Calculated properties

At the HSE06 level, rhombohedral Cu1 S1 Sb1 Si1 (R3m) (using the CuSiAsS cell parameters) shows a computed lowest direct band-gap energy E_dir of 1.758 eV.